Crystal  Symmetry  Theory  E_form [eV atom⁻¹]
SnLaCa2N  P4/mmm, no. 123  r²SCAN  -1.15
Y2Mn2O3Se2  I4/mmm  r²SCAN  -2.49
VSn2O5  P21/c, no. 14  r²SCAN+U+rVV10  -2.00
CoFe4  I4/mmm, no. 139  r²SCAN  -0.11
Rh2ZnSiS6  P21, no. 4  r²SCAN+rVV10  -0.71
Fe2Mg5O8  P-3m1, no. 164  r²SCAN  -2.49
Sr4SiP4  P-43n, no. 218  LAK  -1.18
WSiO4  I41/a  r²SCAN+U  -2.29